Computed values

Ba2Ga2Sn3 [C2/m] / DFT (r2SCAN) / unscreened plasma energy of free electrons: 2.56 eV / least unscreened plasma energy over polarisations: 1.59 eV / lowest plasmon: 11.07 eV / sunlight absorbed by an opaque piece: 47 % / daylight through a 10 nm film: 18 % / width of hyperbolic range: 0.00 eV
SrZn3Sb3 [R-3] / r2SCAN+rVV10 / unscreened plasma energy of free electrons: 2.63 eV / least unscreened plasma energy over polarisations: 1.66 eV / lowest plasmon: 13.00 eV / sunlight absorbed by an opaque piece: 63 % / daylight through a 10 nm film: 54 % / width of hyperbolic range: 0.00 eV
MgNbIr$_{2}$ [I4/mmm, tetragonal] / DFT (r2SCAN) / unscreened plasma energy of free electrons: 4.82 eV / least unscreened plasma energy over polarisations: 1.84 eV / lowest plasmon: 13.88 eV / sunlight absorbed by an opaque piece: 42 % / daylight through a 10 nm film: 14 % / width of hyperbolic range: 0.85 eV
NdMg$_{2}$Cu$_{9}$ [P6$_{3}$/mmc, hexagonal] / DFT (r2SCAN) / unscreened plasma energy of free electrons: 3.99 eV / least unscreened plasma energy over polarisations: 3.36 eV / lowest plasmon: 9.91 eV / plasmonic quality −ε1/ε2 at 633 nm: 1.5 / sunlight absorbed by an opaque piece: 24 % / daylight through a 10 nm film: 37 %
Sr$_{2}$IrSi$_{2}$ [C2/m, monoclinic] / DFT (r2SCAN) / unscreened plasma energy of free electrons: 2.73 eV / least unscreened plasma energy over polarisations: 1.85 eV / lowest plasmon: 13.62 eV / sunlight absorbed by an opaque piece: 55 % / daylight through a 10 nm film: 34 % / width of hyperbolic range: 0.00 eV
La2CoN3 [Immm] / DFT (r2SCAN) / unscreened plasma energy of free electrons: 2.62 eV / least unscreened plasma energy over polarisations: 0.71 eV / lowest plasmon: 12.02 eV / sunlight absorbed by an opaque piece: 65 % / daylight through a 10 nm film: 51 % / width of hyperbolic range: 0.72 eV
Ca$_{4}$SiP [P4/mmm, tetragonal] / DFT (r2SCAN) / unscreened plasma energy of free electrons: 2.63 eV / least unscreened plasma energy over polarisations: 2.51 eV / lowest plasmon: 0.98 eV / interband onset: 1.46 eV / width of clear window above plasmon: 0.47 eV / sunlight absorbed by an opaque piece: 70 %
Ba3Ni2Sb4 [C2/m] / r2SCAN+rVV10 / unscreened plasma energy of free electrons: 2.77 eV / least unscreened plasma energy over polarisations: 1.13 eV / lowest plasmon: 11.33 eV / sunlight absorbed by an opaque piece: 60 % / daylight through a 10 nm film: 46 % / width of hyperbolic range: 0.24 eV
In$_{5}$Sn$_{2}$Bi$_{4}$ [P2/m, monoclinic] / r2SCAN+rVV10 / unscreened plasma energy of free electrons: 5.03 eV / least unscreened plasma energy over polarisations: 3.52 eV / lowest plasmon: 12.14 eV / plasmonic quality −ε1/ε2 at 633 nm: 0.76 / sunlight absorbed by an opaque piece: 25 % / daylight through a 10 nm film: 15 %
YZn4Si2 [Cmmm] / DFT (r2SCAN) / unscreened plasma energy of free electrons: 5.05 eV / least unscreened plasma energy over polarisations: 4.46 eV / lowest plasmon: 14.60 eV / plasmonic quality −ε1/ε2 at 633 nm: 0.24 / sunlight absorbed by an opaque piece: 34 % / daylight through a 10 nm film: 16 %
SrNi$_{6}$As$_{2}$ [P4/mmm, tetragonal] / DFT (r2SCAN) / unscreened plasma energy of free electrons: 3.36 eV / least unscreened plasma energy over polarisations: 2.87 eV / lowest plasmon: 14.35 eV / plasmonic quality −ε1/ε2 at 633 nm: 0.53 / sunlight absorbed by an opaque piece: 39 % / daylight through a 10 nm film: 35 %
Y$_{2}$Ir$_{5}$GeB$_{2}$ [P4/mbm, tetragonal] / DFT (r2SCAN) / unscreened plasma energy of free electrons: 3.39 eV / least unscreened plasma energy over polarisations: 1.93 eV / lowest plasmon: 19.68 eV / sunlight absorbed by an opaque piece: 47 % / daylight through a 10 nm film: 23 % / width of hyperbolic range: 0.00 eV
LaPtGe$_{2}$ [Immm, orthorhombic] / DFT (r2SCAN) / unscreened plasma energy of free electrons: 3.28 eV / least unscreened plasma energy over polarisations: 2.37 eV / lowest plasmon: 15.23 eV / sunlight absorbed by an opaque piece: 49 % / daylight through a 10 nm film: 26 % / width of hyperbolic range: 0.00 eV
MgNbB$_{4}$ [P6/mmm, hexagonal] / DFT (r2SCAN) / unscreened plasma energy of free electrons: 5.50 eV / least unscreened plasma energy over polarisations: 4.75 eV / lowest plasmon: 21.83 eV / interband onset: 0.48 eV / sunlight absorbed by an opaque piece: 49 % / daylight through a 10 nm film: 31 %
Y8NTe4S3 [R-3m] / DFT (r2SCAN) / unscreened plasma energy of free electrons: 2.38 eV / least unscreened plasma energy over polarisations: 1.19 eV / lowest plasmon: 16.59 eV / sunlight absorbed by an opaque piece: 54 % / daylight through a 10 nm film: 46 % / width of hyperbolic range: 0.00 eV
Nb$_{6}$VSn [Cmmm, orthorhombic] / DFT (r2SCAN) / unscreened plasma energy of free electrons: 3.40 eV / least unscreened plasma energy over polarisations: 3.06 eV / lowest plasmon: 20.57 eV / plasmonic quality −ε1/ε2 at 633 nm: 0.12 / sunlight absorbed by an opaque piece: 37 % / daylight through a 10 nm film: 18 %
RhPd3Cu12 [P4/mmm] / DFT (r2SCAN) / unscreened plasma energy of free electrons: 5.85 eV / least unscreened plasma energy over polarisations: 5.68 eV / plasmonic quality −ε1/ε2 at 633 nm: 0.53 / sunlight absorbed by an opaque piece: 33 % / daylight through a 10 nm film: 27 % / width of hyperbolic range: 0.00 eV
TiCoPtCu [Pmmm, orthorhombic] / DFT (r2SCAN) / unscreened plasma energy of free electrons: 2.73 eV / least unscreened plasma energy over polarisations: 2.66 eV / sunlight absorbed by an opaque piece: 37 % / daylight through a 10 nm film: 10 % / width of hyperbolic range: 0.00 eV / mean interband ε2 from 800 to 2500 nm: 36
Nb$_{6}$RuIn [Pm-3, cubic] / DFT (r2SCAN) / unscreened plasma energy of free electrons: 3.49 eV / lowest plasmon: 20.37 eV / plasmonic quality −ε1/ε2 at 633 nm: 0.40 / sunlight absorbed by an opaque piece: 32 % / daylight through a 10 nm film: 15 % / mean interband ε2 from 800 to 2500 nm: 66
NdPtAl [Pnma, orthorhombic] / DFT (r2SCAN) / unscreened plasma energy of free electrons: 3.25 eV / least unscreened plasma energy over polarisations: 2.60 eV / lowest plasmon: 14.31 eV / plasmonic quality −ε1/ε2 at 633 nm: 0.15 / sunlight absorbed by an opaque piece: 40 % / daylight through a 10 nm film: 28 %
Sc$_{2}$PdAu [P4/mmm, tetragonal] / DFT (r2SCAN) / unscreened plasma energy of free electrons: 6.20 eV / least unscreened plasma energy over polarisations: 6.14 eV / lowest plasmon: 11.37 eV / plasmonic quality −ε1/ε2 at 633 nm: 0.82 / sunlight absorbed by an opaque piece: 38 % / daylight through a 10 nm film: 61 %
Hf$_{2}$V$_{3}$Ir [R-3m, rhombohedral] / DFT (r2SCAN) / unscreened plasma energy of free electrons: 3.15 eV / least unscreened plasma energy over polarisations: 3.01 eV / lowest plasmon: 9.15 eV / plasmonic quality −ε1/ε2 at 633 nm: 0.21 / sunlight absorbed by an opaque piece: 37 % / daylight through a 10 nm film: 15 %
LaVSi [P4/nmm, tetragonal] / DFT (r2SCAN) / unscreened plasma energy of free electrons: 2.41 eV / lowest plasmon: 14.57 eV / sunlight absorbed by an opaque piece: 49 % / daylight through a 10 nm film: 29 % / mean interband ε2 from 800 to 2500 nm: 28
Rh$_{2}$Zn$_{3}$Ga$_{2}$ [C2/m, monoclinic] / DFT (r2SCAN) / unscreened plasma energy of free electrons: 4.37 eV / least unscreened plasma energy over polarisations: 3.31 eV / lowest plasmon: 15.91 eV / sunlight absorbed by an opaque piece: 47 % / daylight through a 10 nm film: 27 % / width of hyperbolic range: 0.00 eV